Calculated properties

formula & space group & functional & electron effective mass m* [mₑ] & experiment \\
\hline
orthorhombic Cd2SnZnO4 & Pmm2 & PBE+D3(BJ) & 0.70 & - \\
10H-ZnS & P63mc & PBE & 0.18 & ZnS (phase not stated): electron mass = 0.28 m_e (at Γ) \\